Calculated properties

PBEsol (partly with r2SCAN force constants) + T-matrix gives Mo on Al's site in wurtzite AlN [P63mc] (charge -1, 4 unpaired electrons) (remark: not checked against measurements; the defect's scattering is probably a little low; a charged defect's resonance can depend on the cell's size; leaves out scattering by the defect's spin or reorientation; rough, as an atom is too loosely held to be harmonic; rough, as its distortion may be an artifact of one k-point) a lowest resonance frequency in phonon scattering from the phase shifts, including broad resonances of 1.4 THz.
PBEsol (partly with r2SCAN force constants) + T-matrix gives Mg on C's site in 4H-SiC [P63mc] (4H polytype, quasi-cubic (k) C site, neutral, Mg relaxed off the site, like an interstitial beside a vacancy) (remark: not checked against measurements; from a small supercell, whose images affect the defect strongly) a lowest resonance frequency in phonon scattering from the phase shifts, including broad resonances of 5.3 THz.